Simulation summary

With hybrid DFT (HSE06), we obtain for an Al substitutional on Hf paired with a vacant O site in ferroelectric orthorhombic HfO2 a metastable transition level ε(1-/2-) measured from the VBM of 5.89 eV, a metastable transition level ε(1-/2-) measured down from the CBM of 0.20 eV, a metastable transition level ε(2-/3-) measured from the VBM of 5.54 eV and a metastable transition level ε(2-/3-) measured down from the CBM of 0.54 eV.